Computed values

Compound & Space group & System & Theory & Computed largest E$_{g}$ near the Fermi energy [eV] & Computed energy of the lowest unoccupied state relative to the highest occupied state [eV] \\
\hline
GeSiO4 & C2221 & Bi substituting for Ge, 1 in 4 & r2SCAN & 3.433 & 0.843 \\
CdZn$_{2}$O$_{3}$ & P3m1 & Mg$_\text{Zn}$ (site 3 of 4), 1 in every 12 substituted & HSE06@PBE & 1.534 & 1.534 \\
AlInO$_{3}$ & R3c & neutral V$_\text{In}$, 40 atoms/cell & r2SCAN & 2.368 & 0.313 \\
Ga$_{2}$Al$_{3}$Sb$_{5}$ & Imm2 & neutral Al$_\text{Ga}$, 30 atoms/cell & r2SCAN & 1.228 & 1.228 \\